Simulation summary

formula  space group  case  functional  result
Co2AgGa2  No. 164  -  r2SCAN  density of states within about 0.2 eV of the Fermi level 0.688 states/eV per atom; spin polarisation near the Fermi level -45.74 %; largest spin moment on one atom 1.453 μB
InAlPAs  No. 25  uniaxial strain ∥ [001]: +0.75%  r2SCAN  lowest optical phonon at the zone centre (negative if imaginary) 50.27 cm⁻¹